{"compound": "second transition state in the aqueous cleavage of the Si-O bond of Si(OH)3-OB(OH)3⁻ (a cluster model of borosilicate glass) by HF2⁻ with NH4⁺", "system": "3 further explicit waters, etchant at 1 mol/L, its parts already together, associative path; at this point: H transfer", "method": "ωB97M-V/SMD//B3LYP-D4", "Si-O Wiberg bond order (bond to the leaving group)": 0.52, "q_IAO(central Si) [e]": 1.90, "charge of the departing O atom in the intrinsic atomic orbital basis [e]": -0.83}
{"compound": "fifth transition state in the aqueous cleavage of the Si-O bond of SiF3-OTi(OH)3 (a cluster model of a silicate of Ti) by HF", "system": "3 further explicit waters, etchant at 1 mol/L, associative path; at this point: Si-O breaks", "method": "ωB97M-V/SMD//B3LYP-D4", "Si-O Wiberg bond order (bond to the leaving group)": 0.11, "q_IAO(central Si) [e]": 2.02, "charge of the departing O atom in the intrinsic atomic orbital basis [e]": -0.76}
{"compound": "the first transition state in the aqueous cleavage of the Si-O bond of Si(OH)3-OGe(OH)3 (a cluster model of SiGe's oxide) by two HF", "system": "3 further explicit waters, etchant at 1 mol/L, its parts already together, associative path; at this point: Si-F forms", "method": "ωB97M-V/SMD//B3LYP-D4", "Si-O Wiberg bond order (bond to the leaving group)": 0.71, "q_IAO(central Si) [e]": 1.91, "charge of the departing O atom in the intrinsic atomic orbital basis [e]": -0.97, "WBI of the forming Si–F bond": 0.23}
{"compound": "third transition state in the aqueous cleavage of the Si-O bond of Si(CH3)2F-OSiH3 (a cluster model of a low-k organosilicate) by water", "system": "3 further explicit waters, in pure water, associative path; at this point: Si-O breaks and H transfer", "method": "ωB97M-V/SMD//B3LYP-D4", "Si-O Wiberg bond order (bond to the leaving group)": 0.38, "q_IAO(central Si) [e]": 1.71, "charge of the departing O atom in the intrinsic atomic orbital basis [e]": -0.96}
{"compound": "first transition state in the aqueous cleavage of the Si-O bond of Si(OH)3-OPO(OH)2 (a cluster model of phosphosilicate glass) by water (helped by NH3)", "system": "3 further explicit waters, etchant at 1 mol/L, associative path; at this point: Si-O forms and H transfer", "method": "ωB97M-V/SMD//B3LYP-D4", "Si-O Wiberg bond order (bond to the leaving group)": 0.60, "q_IAO(central Si) [e]": 1.88, "charge of the departing O atom in the intrinsic atomic orbital basis [e]": -0.99, "WBI of the forming Si–O bond": 0.46}
{"compound": "intermediate in the aqueous cleavage of the Si-O bond of Si(CH2OH)(OH)2-OSiH3 (a cluster model of a low-k film or a silane's monolayer) by acid hydrolysis with H3O⁺", "system": "3 further explicit waters, etchant at 1 mol/L, associative path; at this point: adduct", "method": "ωB97M-V/SMD//B3LYP-D4", "Si-O Wiberg bond order (bond to the leaving group)": 0.42, "q_IAO(central Si) [e]": 1.78, "charge of the departing O atom in the intrinsic atomic orbital basis [e]": -0.86}
{"compound": "second intermediate in the aqueous cleavage of the Si-O bond of Si(CH2CH2CF3)(OH)2-OSiH3 (a cluster model of a low-k film or a silane's monolayer) by HF with H3O⁺", "system": "3 further explicit waters, etchant at 1 mol/L, its parts already together, associative path; at this point: adduct", "method": "ωB97M-V/SMD//B3LYP-D4", "Si-O Wiberg bond order (bond to the leaving group)": 0.37, "q_IAO(central Si) [e]": 1.85, "charge of the departing O atom in the intrinsic atomic orbital basis [e]": -0.86, "bond order (Wiberg) of the new Si–F linkage": 0.53}
{"compound": "fourth transition state in the aqueous cleavage of the Si-O bond of Si-OH at a bridgehead of the cage Si(OSiH2O)3SiH (a cluster model of SiO2) by water", "system": "3 further explicit waters, in pure water, associative path; at this point: Si-O breaks", "method": "ωB97M-V/SMD//B3LYP-D4", "Si-O Wiberg bond order (bond to the leaving group)": 0.27, "q_IAO(central Si) [e]": 1.88, "charge of the departing O atom in the intrinsic atomic orbital basis [e]": -0.74}
{"compound": "second intermediate in the aqueous cleavage of the Si-O bond of Si(OH)F2-OH by F⁻ with NH4⁺", "system": "3 further explicit waters, etchant at 1 mol/L, its parts already together, associative path; at this point: adduct", "method": "ωB97M-V/SMD//B3LYP-D4", "Si-O Wiberg bond order (bond to the leaving group)": 0.42, "q_IAO(central Si) [e]": 2.02, "charge of the departing O atom in the intrinsic atomic orbital basis [e]": -0.72}
{"compound": "the first transition state in the aqueous cleavage of the Si-O bond of Si(OH)3-OC2H5 (a cluster model of deposited SiO2) by water", "system": "3 further explicit waters, in pure water, associative path; at this point: Si-O forms", "method": "ωB97M-V/SMD//B3LYP-D4", "Si-O Wiberg bond order (bond to the leaving group)": 0.68, "q_IAO(central Si) [e]": 1.89, "charge of the departing O atom in the intrinsic atomic orbital basis [e]": -0.74, "WBI of the forming Si–O bond": 0.26}
{"compound": "the second transition state in the aqueous cleavage of the Si-O bond of Si(OH)3-OH by F⁻", "system": "no further explicit waters, etchant at 1 mol/L, associative path; at this point: Si-O breaks and H transfer", "method": "ωB97M-V/SMD//B3LYP-D4", "Si-O Wiberg bond order (bond to the leaving group)": 0.12, "q_IAO(central Si) [e]": 1.98, "charge of the departing O atom in the intrinsic atomic orbital basis [e]": -1.11}
{"compound": "the first transition state in the aqueous cleavage of the Si-O bond of SiF3-OHf(OH)3 (a cluster model of a silicate of Hf) by H3PO4", "system": "3 further explicit waters, etchant at 1 mol/L, associative path; at this point: Si-O forms", "method": "ωB97M-V/SMD//B3LYP-D4", "Si-O Wiberg bond order (bond to the leaving group)": 0.84, "q_IAO(central Si) [e]": 2.05, "charge of the departing O atom in the intrinsic atomic orbital basis [e]": -0.95, "WBI of the forming Si–O bond": 0.18}